DFT results

## tantalum(III) nitride (TaN) (Fm-3m), stretched along [100], otherwise unconstrained
PBEsol results
remark: not checked against measurements; in r2SCAN the structure is unstable, or nearly so, even before it's strained; earlier instabilities weren't tested
engineering strain at the peak of the tensile stress–strain curve: 12.5 %

## iridium (Ir) (Fm-3m), stretched along [100], otherwise unconstrained
PBEsol results
remark: not checked against measurements; in r2SCAN an instability sets in before the peak
engineering strain at the peak of the tensile stress–strain curve: 25 %

## NiSi (Pnma), MnP-type structure, axes b < a < c, in tension along [011], other stresses relaxed
PBEsol results
remark: not checked against measurements; the functionals may not fail in the same way; not well converged with the k-mesh, so an early peak may not be real
engineering strain at the peak of the tensile stress–strain curve: 8.2 %

## carborundum (SiC) (P63mc), polytype 4H, tensile axis [10-10], other σij = 0
PBEsol results
remark: not checked against measurements
engineering strain at the peak of the tensile stress–strain curve: 17.5 %

## germanium (Ge) (Fd-3m), stretched along [221], otherwise unconstrained
r²SCAN results
remark: not checked against measurements
engineering strain at the peak of the tensile stress–strain curve: 20 %

## elemental silicon (Si) (Fd-3m), stretched along [110], otherwise unconstrained
r²SCAN results
remark: not checked against measurements
engineering strain at the peak of the tensile stress–strain curve: 25 %

## silicon(IV) oxide (SiO2) (P3121), α-quartz phase, tensile loading in the [10-10] direction, remaining stresses relaxed to zero
PBEsol results
remark: not checked against measurements; another distortion may set in much earlier; the crystal gives way abruptly
engineering strain at the peak of the tensile stress–strain curve: 41.9 %

## palladium (Pd) (Fm-3m), stretched along [110], otherwise unconstrained
PBEsol results
remark: not checked against measurements
engineering strain at the peak of the tensile stress–strain curve: 10 %

## aluminium nitride (AlN) (P63mc), wurtzite, uniaxial tension along [10-11], all other stress components relaxed
r²SCAN results
remark: not checked against measurements
engineering strain at the peak of the tensile stress–strain curve: 20 %

## titanium disilicide (TiSi2) (Fddd), C54, lattice parameters b < a < c, under purely uniaxial tensile stress in the [110] direction
RPBE results
remark: not checked against measurements
engineering strain at the peak of the tensile stress–strain curve: 15.8 %

## copper (Cu) (Fm-3m), stretched along [210], otherwise unconstrained
PBEsol results
remark: not checked against measurements
engineering strain at the peak of the tensile stress–strain curve: 7.5 %

## W (Im-3m), in tension along [221], other stresses relaxed
r²SCAN results
remark: not checked against measurements
engineering strain at the peak of the tensile stress–strain curve: 27.5 %

## gold (Au) (Fm-3m), stretched along [100], otherwise unconstrained
PBEsol results
remark: not checked against measurements; in r2SCAN an instability sets in before the peak
engineering strain at the peak of the tensile stress–strain curve: 32.5 %

## lithium metaniobate (LiNbO3) (R3c), LiNbO3-type crystal, [2-1-10] tensile test, cell otherwise free to relax
RPBE results
remark: not checked against measurements
engineering strain at the peak of the tensile stress–strain curve: 6.2 %

## platinum dialuminide (PtAl2) (Fm-3m), fluorite structure, uniaxial tension along [111], all other stress components relaxed
PBEsol results
remark: not checked against measurements; in r2SCAN an instability sets in before the peak
engineering strain at the peak of the tensile stress–strain curve: 32.5 %